Calculated properties

GaN, Be$_{\mathrm{Ga}}$-Be$_{\mathrm{Ga}}$ associate, charge -1, Cs symmetry, local vibrational mode: the 8th highest of 9, in a phonon gap; DFT-r2SCAN; share of the mode's kinetic energy (on an N 1.72 Å from the defect's Be) 0.31; share of the mode's kinetic energy (on the defect's Be with the shorter distance to its nearest N) 0.23; share of the mode's kinetic energy (on an N 1.71 Å from the defect's Be) 0.15; share of the mode's kinetic energy (on an N 1.70 Å from the defect's Be) 0.09; angle of the motion from the c axis (for the defect's Be with the shorter distance to its nearest N) 82 degrees